{"formula": "PbPdCa", "sg": "P-62m, hexagonal", "case": "r2SCAN structure", "xc": "PBEsol + Boltzmann transport with a constant mean free path", "remark": "the same calculation in r2SCAN missed its lab check", "nH(295 K) from the magnitude of the mean Hall coefficient [×10²² cm⁻³]": 1.69, "μH(295 K) per nm of mean free path [cm² V⁻¹ s⁻¹]": 1.84}
{"formula": "PtSn4-type Sn4Ir", "case": "r2SCAN structure, axes c < a < b", "xc": "LAK + Boltzmann transport with a constant mean free path", "remark": "the same calculation in r2SCAN missed its lab check", "nH(295 K) from the magnitude of the mean Hall coefficient [×10²² cm⁻³]": 1.01, "μH(295 K) per nm of mean free path [cm² V⁻¹ s⁻¹]": 2.99}
{"formula": "L12 AgPt3", "sg": "Pm-3m, cubic", "case": "r2SCAN structure", "xc": "HSE06 + Boltzmann transport with a constant mean free path", "remark": "the same calculation in r2SCAN missed its lab check", "nH(295 K) from the magnitude of the mean Hall coefficient [×10²² cm⁻³]": 5.54, "μH(295 K) per nm of mean free path [cm² V⁻¹ s⁻¹]": 1.55}
{"formula": "La5Ni6In11", "sg": "Cmmm", "case": "r2SCAN structure, axes c < a < b", "xc": "PBEsol + Boltzmann transport with a constant mean free path", "remark": "the same calculation in r2SCAN missed its lab check; so anisotropic that a polycrystal's value can lie far from the mean", "nH(295 K) from the magnitude of the mean Hall coefficient [×10²² cm⁻³]": 5.31, "μH(295 K) per nm of mean free path [cm² V⁻¹ s⁻¹]": 0.301}
{"formula": "Rh5Sc3B2", "sg": "P4/mbm, tetragonal", "case": "r2SCAN structure", "xc": "r²SCAN + Boltzmann transport with a constant mean free path", "remark": "this method missed its lab check; so anisotropic that a polycrystal's value can lie far from the mean", "nH(295 K) from the magnitude of the mean Hall coefficient [×10²² cm⁻³]": 0.606, "μH(295 K) per nm of mean free path [cm² V⁻¹ s⁻¹]": 5.87}
{"formula": "PtCaSi", "sg": "P213, cubic", "case": "r2SCAN structure", "xc": "LAK + Boltzmann transport with a constant mean free path", "remark": "the same calculation in r2SCAN missed its lab check", "nH(295 K) from the magnitude of the mean Hall coefficient [×10²² cm⁻³]": 0.661, "μH(295 K) per nm of mean free path [cm² V⁻¹ s⁻¹]": 2.50}
{"formula": "NiNbTe5", "sg": "Cmcm, orthorhombic", "case": "r2SCAN structure, axes a < b < c", "xc": "PBEsol + Boltzmann transport with a constant mean free path", "remark": "the same calculation in r2SCAN missed its lab check; without dispersion, so weakly bound layers or chains may lie too far apart; so anisotropic that a polycrystal's value can lie far from the mean", "nH(295 K) from the magnitude of the mean Hall coefficient [×10²² cm⁻³]": 0.781, "μH(295 K) per nm of mean free path [cm² V⁻¹ s⁻¹]": 2.27}
{"formula": "AlNi2Lu2", "sg": "Immm, orthorhombic", "case": "r2SCAN structure, axes a < b < c", "xc": "HSE06 + Boltzmann transport with a constant mean free path", "remark": "the same calculation in r2SCAN missed its lab check; so anisotropic that a polycrystal's value can lie far from the mean", "nH(295 K) from the magnitude of the mean Hall coefficient [×10²² cm⁻³]": 7.20, "μH(295 K) per nm of mean free path [cm² V⁻¹ s⁻¹]": 0.622}
{"formula": "BiY2O2", "sg": "I4/mmm, tetragonal", "case": "r2SCAN structure", "xc": "PBEsol + Boltzmann transport with a constant mean free path", "remark": "the same calculation in r2SCAN missed its lab check; may not be converged; so anisotropic that a polycrystal's value can lie far from the mean; numerically unsure, as it hardly conducts in one direction", "nH(295 K) from the magnitude of the mean Hall coefficient [×10²² cm⁻³]": 1.80}
{"formula": "Fe3Al2Si4", "sg": "Cmcm", "case": "r2SCAN structure, axes a < c < b", "xc": "r²SCAN + Boltzmann transport with a constant mean free path", "remark": "this method missed its lab check; so anisotropic that a polycrystal's value can lie far from the mean; numerically unsure, as it hardly conducts in one direction", "nH(295 K) from the magnitude of the mean Hall coefficient [×10²² cm⁻³]": 0.226}
{"formula": "CrB-type AlHf", "sg": "Cmcm, orthorhombic", "case": "r2SCAN structure, axes a < c < b", "xc": "PBEsol + Boltzmann transport with a constant mean free path", "remark": "the same calculation in r2SCAN missed its lab check; so anisotropic that a polycrystal's value can lie far from the mean", "nH(295 K) from the magnitude of the mean Hall coefficient [×10²² cm⁻³]": 1.25, "μH(295 K) per nm of mean free path [cm² V⁻¹ s⁻¹]": 3.95}
{"formula": "Nb2CP MAX phase", "case": "r2SCAN structure", "xc": "HSE06 + Boltzmann transport with a constant mean free path", "remark": "the same calculation in r2SCAN missed its lab check", "nH(295 K) from the magnitude of the mean Hall coefficient [×10²² cm⁻³]": 5.68, "μH(295 K) per nm of mean free path [cm² V⁻¹ s⁻¹]": 0.873}
{"formula": "Ga4NiY", "sg": "Cmcm, orthorhombic", "case": "r2SCAN structure, axes a < c < b", "xc": "r²SCAN + Boltzmann transport with a constant mean free path", "remark": "this method missed its lab check", "nH(295 K) from the magnitude of the mean Hall coefficient [×10²² cm⁻³]": 2.96, "μH(295 K) per nm of mean free path [cm² V⁻¹ s⁻¹]": 1.31}
{"formula": "HfGeTe", "sg": "P4/nmm, tetragonal", "case": "r2SCAN structure", "xc": "r²SCAN + Boltzmann transport with a constant mean free path", "remark": "this method missed its lab check; so anisotropic that a polycrystal's value can lie far from the mean", "nH(295 K) from the magnitude of the mean Hall coefficient [×10²² cm⁻³]": 0.717, "μH(295 K) per nm of mean free path [cm² V⁻¹ s⁻¹]": 2.89}
{"formula": "tungsten diphosphide", "sg": "Cmc21, orthorhombic", "case": "r2SCAN structure, axes a < c < b", "xc": "r²SCAN + Boltzmann transport with a constant mean free path", "remark": "this method missed its lab check; so anisotropic that a polycrystal's value can lie far from the mean", "nH(295 K) from the magnitude of the mean Hall coefficient [×10²² cm⁻³]": 0.927, "μH(295 K) per nm of mean free path [cm² V⁻¹ s⁻¹]": 1.61}
{"formula": "petříčekite (copper diselenide)", "case": "r2SCAN structure, axes c < a < b", "xc": "PBEsol + Boltzmann transport with a constant mean free path", "remark": "the same calculation in r2SCAN missed its lab check", "nH(295 K) from the magnitude of the mean Hall coefficient [×10²² cm⁻³]": 3.01, "μH(295 K) per nm of mean free path [cm² V⁻¹ s⁻¹]": 1.54}
{"formula": "SnAuMgLi", "sg": "F-43m, cubic", "case": "r2SCAN structure", "xc": "PBEsol + Boltzmann transport with a constant mean free path", "remark": "the same calculation in r2SCAN missed its lab check; the lattice has imaginary phonons at 295 K in one or more functionals", "nH(295 K) from the magnitude of the mean Hall coefficient [×10²² cm⁻³]": 3.80, "μH(295 K) per nm of mean free path [cm² V⁻¹ s⁻¹]": 0.647}
{"formula": "CuHf2Ge4", "sg": "Cmcm, orthorhombic", "case": "r2SCAN structure, axes c < a < b", "xc": "HSE06 + Boltzmann transport with a constant mean free path", "remark": "the same calculation in r2SCAN missed its lab check; so anisotropic that a polycrystal's value can lie far from the mean", "nH(295 K) from the magnitude of the mean Hall coefficient [×10²² cm⁻³]": 0.759, "μH(295 K) per nm of mean free path [cm² V⁻¹ s⁻¹]": 3.69}
{"formula": "Ga3Nb2Hf3", "sg": "P63/mcm, hexagonal", "case": "r2SCAN structure", "xc": "HSE06 + Boltzmann transport with a constant mean free path", "remark": "the same calculation in r2SCAN missed its lab check", "nH(295 K) from the magnitude of the mean Hall coefficient [×10²² cm⁻³]": 0.775, "μH(295 K) per nm of mean free path [cm² V⁻¹ s⁻¹]": 2.52}
{"formula": "L12 ZrIr3", "sg": "Pm-3m", "case": "r2SCAN structure", "xc": "HSE06 + Boltzmann transport with a constant mean free path", "remark": "the same calculation in r2SCAN missed its lab check", "nH(295 K) from the magnitude of the mean Hall coefficient [×10²² cm⁻³]": 2.69, "μH(295 K) per nm of mean free path [cm² V⁻¹ s⁻¹]": 2.46}
{"formula": "Sr3In11", "sg": "Immm", "case": "r2SCAN structure, axes a < b < c", "xc": "PBEsol + Boltzmann transport with a constant mean free path", "remark": "the same calculation in r2SCAN missed its lab check", "nH(295 K) from the magnitude of the mean Hall coefficient [×10²² cm⁻³]": 3.54, "μH(295 K) per nm of mean free path [cm² V⁻¹ s⁻¹]": 0.844}
{"formula": "InNi2Lu2", "sg": "P4/mbm, tetragonal", "case": "r2SCAN structure", "xc": "r²SCAN + Boltzmann transport with a constant mean free path", "remark": "this method missed its lab check; the bands' parts of the mean Hall coefficient nearly cancel, so unequal scattering could change even its sign", "nH(295 K) from the magnitude of the mean Hall coefficient [×10²² cm⁻³]": 9.45, "μH(295 K) per nm of mean free path [cm² V⁻¹ s⁻¹]": 0.423}
{"formula": "Ru2LaGe2", "sg": "I4/mmm, tetragonal", "case": "r2SCAN structure", "xc": "r²SCAN + SOC + Boltzmann transport with a constant mean free path", "remark": "the same calculation in r2SCAN missed its lab check; so anisotropic that a polycrystal's value can lie far from the mean", "nH(295 K) from the magnitude of the mean Hall coefficient [×10²² cm⁻³]": 2.25, "μH(295 K) per nm of mean free path [cm² V⁻¹ s⁻¹]": 1.56}
{"formula": "Al12W", "sg": "Im-3, cubic", "case": "r2SCAN structure", "xc": "HSE06 + Boltzmann transport with a constant mean free path", "remark": "the same calculation in r2SCAN missed its lab check", "nH(295 K) from the magnitude of the mean Hall coefficient [×10²² cm⁻³]": 0.908, "μH(295 K) per nm of mean free path [cm² V⁻¹ s⁻¹]": 2.88}
{"formula": "Sn2Ni2La", "sg": "P4/nmm, tetragonal", "case": "r2SCAN structure", "xc": "PBEsol + Boltzmann transport with a constant mean free path", "remark": "the same calculation in r2SCAN missed its lab check", "nH(295 K) from the magnitude of the mean Hall coefficient [×10²² cm⁻³]": 13.6, "μH(295 K) per nm of mean free path [cm² V⁻¹ s⁻¹]": 0.362}
{"formula": "Zn17La2", "sg": "R-3m, rhombohedral", "case": "r2SCAN structure", "xc": "LAK + Boltzmann transport with a constant mean free path", "remark": "the same calculation in r2SCAN missed its lab check", "nH(295 K) from the magnitude of the mean Hall coefficient [×10²² cm⁻³]": 2.57, "μH(295 K) per nm of mean free path [cm² V⁻¹ s⁻¹]": 1.12}
{"formula": "CoYGe2", "sg": "Cmcm, orthorhombic", "case": "r2SCAN structure, axes c < a < b", "xc": "HSE06 + Boltzmann transport with a constant mean free path", "remark": "the same calculation in r2SCAN missed its lab check; so anisotropic that a polycrystal's value can lie far from the mean", "nH(295 K) from the magnitude of the mean Hall coefficient [×10²² cm⁻³]": 6.09, "μH(295 K) per nm of mean free path [cm² V⁻¹ s⁻¹]": 0.748}
{"formula": "Sn3Zr5C", "sg": "P63/mcm, hexagonal", "case": "r2SCAN structure", "xc": "r²SCAN + Boltzmann transport with a constant mean free path", "remark": "this method missed its lab check; so anisotropic that a polycrystal's value can lie far from the mean", "nH(295 K) from the magnitude of the mean Hall coefficient [×10²² cm⁻³]": 1.49, "μH(295 K) per nm of mean free path [cm² V⁻¹ s⁻¹]": 1.93}
{"formula": "thallium", "sg": "P63/mmc, hexagonal", "case": "r2SCAN structure", "xc": "PBEsol + Boltzmann transport with a constant mean free path", "remark": "the same calculation in r2SCAN missed its lab check", "nH(295 K) from the magnitude of the mean Hall coefficient [×10²² cm⁻³]": 4.92, "μH(295 K) per nm of mean free path [cm² V⁻¹ s⁻¹]": 1.13}
{"formula": "Ti3LiS6", "sg": "P-3m1, trigonal", "case": "r2SCAN structure", "xc": "PBEsol + Boltzmann transport with a constant mean free path", "remark": "the same calculation in r2SCAN missed its lab check; without dispersion, so weakly bound layers or chains may lie too far apart; so anisotropic that a polycrystal's value can lie far from the mean; numerically unsure, as it hardly conducts in one direction", "nH(295 K) from the magnitude of the mean Hall coefficient [×10²² cm⁻³]": 0.773}
{"formula": "Pt2Si3", "sg": "P63/mmc, hexagonal", "case": "r2SCAN structure", "xc": "HSE06 + Boltzmann transport with a constant mean free path", "remark": "the same calculation in r2SCAN missed its lab check", "nH(295 K) from the magnitude of the mean Hall coefficient [×10²² cm⁻³]": 3.77, "μH(295 K) per nm of mean free path [cm² V⁻¹ s⁻¹]": 1.25}
{"formula": "4H hexagonal silver", "case": "r2SCAN structure", "xc": "HSE06 + Boltzmann transport with a constant mean free path", "remark": "the same calculation in r2SCAN missed its lab check", "nH(295 K) from the magnitude of the mean Hall coefficient [×10²² cm⁻³]": 9.08, "μH(295 K) per nm of mean free path [cm² V⁻¹ s⁻¹]": 0.795}